Computed values

GFN1-xTB (tight binding) run on SnSi7 (space group R-3m), on the lattice of GeSi7 finished: DOS within ~0.4 eV of E_F = 0.243 states/eV per atom
r2SCAN run on HfNb3Pt8 (space group Immm) finished: DOS within ~0.4 eV of E_F = 0.366 states/eV per atom
BLYP run on Hf4CoNi3Ge4 (space group I-42m), (001) biaxial strain, ε = +2% finished: DOS within ~0.4 eV of E_F = 0.682 states/eV per atom
TM run on PtAuAg10 (space group Cm) finished: DOS within ~0.4 eV of E_F = 0.296 states/eV per atom